Simulation summary

* a-InGaZnO<sub>4</sub> cooled at a rate of 3 × 10¹² K/s, metal atom (of those within 4 Å) whose 1s level changes most at an O vacancy (charge +2): LAK on r2SCAN geometries (remark: such values missed their lab check, which had only other elements; a learned potential made the glass; some sites include a lasting rearrangement of the glass) size of the quadrupole coupling C_Q of ¹¹⁵In (mean over 11 sites where that is In) 257 MHz, size of the quadrupole coupling C_Q of ¹¹⁵In (lowest of 11 sites where that is In) 92 MHz, size of the quadrupole coupling C_Q of ¹¹⁵In (highest of 11 sites where that is In) 469 MHz, scatter (1σ) of the size of the quadrupole coupling C_Q of ¹¹⁵In (over 11 sites where that is In) 110 MHz, size of the quadrupole coupling C_Q of ¹¹⁵In (mean over the 3 sites where it's bonded to 4 O) 249 MHz, size of the quadrupole coupling C_Q of ¹¹⁵In (mean over the 6 sites where it's bonded to 5 O) 257 MHz
* a-In–Ga–Zn–O with cation ratio In:Ga:Zn = 4:2:3, metal with a share of the trapped electrons at an O vacancy holding one H (charge -1; with two electrons trapped on metals): DFT (r2SCAN) (remark: such values missed their lab check, which had only other elements; a learned potential made the glass; most sites may ionize in a larger cell; some sites include a lasting rearrangement of the glass; most sites are probably less stable than at charge +1) size of the quadrupole coupling C_Q of ¹¹⁵In (mean over 18 sites where that is In) 260 MHz, size of the quadrupole coupling C_Q of ¹¹⁵In (lowest of 18 sites where that is In) 117 MHz, size of the quadrupole coupling C_Q of ¹¹⁵In (highest of 18 sites where that is In) 454 MHz, scatter (1σ) of the size of the quadrupole coupling C_Q of ¹¹⁵In (over 18 sites where that is In) 84 MHz, size of the quadrupole coupling C_Q of ¹¹⁵In (mean over the 6 sites where it's bonded to 3 O) 299 MHz, size of the quadrupole coupling C_Q of ¹¹⁵In (mean over the 3 sites where it's bonded to 3 O and 1 H) 285 MHz
* amorphous form of In<sub>2</sub>O<sub>3</sub>, metal with a share of the trapped electrons at interstitial H (charge -1; with two electrons trapped on metals): LAK on r2SCAN geometries (remark: such values missed their lab check, which had only other elements; a learned potential made the glass; most sites may ionize in a larger cell; some sites aren't minima in HSE06; most sites include a lasting rearrangement of the glass; most sites are probably less stable than at charge +1) size of the quadrupole coupling C_Q of ¹¹⁵In (mean over 29 sites where that is In) 228 MHz, size of the quadrupole coupling C_Q of ¹¹⁵In (lowest of 29 sites where that is In) 59 MHz, size of the quadrupole coupling C_Q of ¹¹⁵In (highest of 29 sites where that is In) 364 MHz, scatter (1σ) of the size of the quadrupole coupling C_Q of ¹¹⁵In (over 29 sites where that is In) 78 MHz, size of the quadrupole coupling C_Q of ¹¹⁵In (mean over the 4 sites where it's bonded to 3 O) 250 MHz, size of the quadrupole coupling C_Q of ¹¹⁵In (mean over the 20 sites where it's bonded to 4 O) 238 MHz